Li2TlAsS4 (space group I-42m, #121) | HSE12+SOC | electron effective mass m* 0.79 mₑ
Ti5V3C2N2 (space group Cm, #8), B atom occupying a C lattice site (next to 3 Ti and 3 V), 1/4 substitution | HSE06 | near-Fermi-level density of states (DOS, window half-width ≈ 0.4 eV) 0.368 states/eV per atom
Ba3SiS3O2 (space group Cmm2, #35) | SevenNet-0+D3(BJ) (machine-learned potential) | ΔEf -2.28 eV atom⁻¹
WIrCo2 (space group Cmcm) | mBEEF (remark: doubtful: it includes the strain energy of another functional's geometry) | ΔEf -0.16 eV atom⁻¹
Ca2ZrSnS6 (space group P2_1/c, #14) | PBEsol | minimum interatomic distance 2.522 Å
cubic perovskite strontium metasilicate, Cr atom occupying a Si lattice site, 1/8 substitution | r2SCAN | a 3.681 Å | average of the 6 shortest interatomic distances from the doping site 1.926 Å | volumetric strain based on volume per atom 1.945 %
SrZn2F6 (space group P-31m, #162) | PBEsol | mean clamped-ion dielectric constant 2.298 | mean long-wavelength refractive index 1.516 | ne − no -0.027
CaRuCoSi2 (space group I-4m2, #119), (100) surface plane, 12.0 Å thin film | r2SCAN | calculated energy gap 0.00 eV
VNbO4 (space group P2/c, #13), N atom occupying an O lattice site (next to 2 Nb and 1 V), 1/16 substitution | HSE06 | a 4.637 Å | unit-cell edge length b 5.581 Å | c-axis length 5.007 Å | average of the 3 shortest interatomic distances from the doping site 2.001 Å | volumetric strain based on volume per atom -0.185 %
ordered PtS0.5SeTe0.5 (space group Cm, #8), I atom occupying a S lattice site (site 1 of 2), 1/6 substitution | r2SCAN+D3(BJ) | substitution energy E_sub 0.83 eV
La3NiIn3Ge2 (space group P-62m), (10-10) surface, 12.9 Å film | PBEsol | near-Fermi-level density of states (DOS, window half-width ≈ 0.2 eV) 0.555 states/eV per atom
V5Ni (space group Cmmm), (010) surface, 6.0 Å film | v2-sregTM | WF 4.87 eV
Ca2Au3Ga4Al (space group C222, #21), Ge atom occupying a Ga lattice site (site 2 of 3), 1/12 substitution | PBEsol | substitution energy E_sub 0.27 eV
La3CrAl3Ge2 (space group P-62m, #189), (10-10) surface plane, 12.4 Å thin film | PBEsol | near-Fermi-level density of states (DOS, window half-width ≈ 0.2 eV) 0.572 states/eV per atom | spin polarization near the Fermi level 1.66 % | largest on-site spin moment 2.737 μ_B
MgHg2Te3 (space group Imm2, #44), Be atom occupying a Mg lattice site, 1/5 substitution | HSE06 (remark: doubtful: it includes the strain energy of another functional's geometry) | substitution energy E_sub 1.30 eV
molybdenum(IV) oxide (MoO2) (space group Fm-3m, #225), (111) surface plane, 8.5 Å thin film | LDA | largest on-site spin moment 1.673 μ_B
CoGa2 (space group Fddd), Ni substituting for Co, 1 in 12 | r2SCAN+rVV10 (remark: doubtful: it includes the strain energy of another functional's geometry) | substitution energy E_sub -0.48 eV
MgYAu2 (space group P4/mmm, #123) | PET-OMat-S (machine-learned potential) | mean atomic volume 20.9 Å³/atom
Ba2Mg6Ge3 (space group P31m, #157), Sn atom occupying a Ge lattice site, 1/9 substitution | PBEsol+D3 | near-Fermi-level density of states (DOS, window half-width ≈ 0.4 eV) 0.391 states/eV per atom
6R-tantalum(IV) selenide (space group R3m, #160), Mn atom occupying a Ta lattice site (site 2 of 2), 1/8 substitution | LDA | near-Fermi-level density of states (DOS, window half-width ≈ 0.4 eV) 0.485 states/eV per atom | spin polarization near the Fermi level -15.07 % | total spin magnetic moment of the cell 1.352 μ_B | largest on-site spin moment 1.649 μ_B
GaGe3C3N (space group Pm, #6) | HSE06 | calculated energy gap 2.90 eV
VIr5 (space group Cmmm, #65), (100) surface plane, 5.7 Å thin film | HSE06 | WF 5.16 eV
L21 ScPd2In, (110) surface plane, 9.2 Å thin film | HSE06 (remark: doubtful: it includes the strain energy of another functional's geometry) | γ_surf 1.21 J/m^2
ordered In0.5Al0.5P0.5Sb0.5 (space group Pmc2_1, #26) | HSE06 | calculated widest DOS gap near the Fermi level EF 1.058 eV | calculated electronic gap between occupied and empty levels 1.058 eV